First-principles data

Crystal	Symmetry	Theory	Largest lasting moment of a d shell in the paramagnet [μB]	Largest instantaneous moment of a d shell [μB]	Mass enhancement of the quasiparticles
TiTa2Mo	Immm	PBEsol+DMFT	0.112	1.728	1.073